Computed values

Calculations on monoclinic K2PuCl6 (C2/m) with TASK yield a largest spin moment on one atom of 4.447 μB.